DFT results

ScZrPo2Te2 (space group P2/m); r²SCAN+rVV10; net moment: 0.0 μB/atom
α-WB (space group I41/amd), (112) surface; DFT-r2SCAN; surface energy: 2.4 J/m2
TiO(SO4) (space group C2/c); r²SCAN+rVV10; density: 3.11 g/cm³; energy above competing phases: 39 meV/atom; cohesive energy: 5.41 eV/atom; vs lab value: TiO(SO4) (phase not stated): density = 2.96 g/cm³
Si:B ([B] = 10^19.15 cm⁻³) grown at 1200 °C; HSE (25% exact exchange in Si, 33% in Ge); acceptor level: 0.0283 eV
Nb-doped WS2 (10^20.45 cm⁻³) grown at 1100 °C with an anion share of 0.9; HSE06 defect energies with mass action (remark: in holes, at the solubility limit); log10 of the doping limit per cm³: 20.69
CdSb2O4 (space group C2/m); r²SCAN+D4; volume: 16 Å³/atom
Sr2FeTiO6 (space group Fm-3m); r²SCAN+U; net moment: 0.0 μB/atom
AcNi2Al3 (space group Cmcm); DFT-PBE; volume: 18 Å³/atom
NbCu4Al8 (space group I4/mmm), hydrogen at an interstitial site; DFT-r2SCAN; binding energy of one added H atom: -0.76 eV; volume that one added H atom takes up: 2.9 Å³; change of the cell's net moment with one H atom added: 0.00 μB
NaPd3H2 (space group Cmmm); r²SCAN+rVV10; net moment: 0.0 μB/atom
LiYTe2 (space group P-3m1); r²SCAN+rVV10; volume: 28 Å³/atom
BaInGeH (space group P3m1); r²SCAN+rVV10; energy of formation: -0.6 eV/atom